Computed values

[DFT (LDA)] In4P3Bi [#215]: mean atomic volume = 27.3 A^3/atom
[DFT (r2SCAN)] Na2LaScTe4 [#10]: mean atomic volume = 32.1 A^3/atom
[SevenNet-l3i5 (machine-learned potential)] Mg2CdN2 [#12]: mean atomic volume = 15.2 A^3/atom
[SevenNet-0 (machine-learned potential)] YScAu2O6 [P2/m]: mean atomic volume = 14.1 A^3/atom
[hybrid DFT (HSE06)] TaNb3C4 [#139]: mean atomic volume = 11.0 A^3/atom
[BEEF-vdW] Hf2SnS3Se3 [#156], (0001)-plane biaxial strain: +1.5%: mean atomic volume = 26.9 A^3/atom
[DFT (r2SCAN)] Bi2TeO6 [#68]: mean atomic volume = 14.4 A^3/atom
[DFT (r2SCAN)] stannite-type Cu2ZnGeS4, uniaxial strain ε = +2.4% along [001]: mean atomic volume = 18.6 A^3/atom
[DFT (r2SCAN)] Mg2AuAg [#119]: mean atomic volume = 17.6 A^3/atom
[DFT (LDA)] CaScZn4 [F-43m]: mean atomic volume = 16.7 A^3/atom
[r2SCAN+SOC] Sn2Ge7Si [#8]: mean atomic volume = 24.7 A^3/atom
[PET-OMAD-S (machine-learned potential)] GaAlAsBi [P3m1]: mean atomic volume = 26.9 A^3/atom